First-principles data

- Hg2 Mn3 O8 [C2/m], (100) face, on: cation: r2SCAN+U NH3 adsorption energy at a metal or metalloid cation site -1.38 eV
- Cs2S (cesium sulfide) [P63/mmc], (0001) face: r2SCAN+rVV10 IE (semilocal DFT) 1.78 eV, semilocal EA -0.58 eV